First-principles data

According to HSE06, the Hf-Zn pair (Hf_Al–Zn_Al) in AlN (charge -1, spin 1/2, about Cs symmetry, nucleus: N with 4 Al at 1.87 to 1.90 Å, 3.55 Å from the atom with the most spin) has an isotropic ¹⁴N hyperfine coupling a of 24.4 MHz, an axial ¹⁴N hyperfine coupling b (A∥ = a + 2b) of 1.51 MHz, a quadrupole coupling eQVzz/h of ¹⁴N of 0.11 MHz, a field-gradient asymmetry η of 0.80, a net spin on the atom (in its Voronoi cell) of 0.045 electrons and a net s spin on the atom (in its PAW sphere) of 0.008 electrons.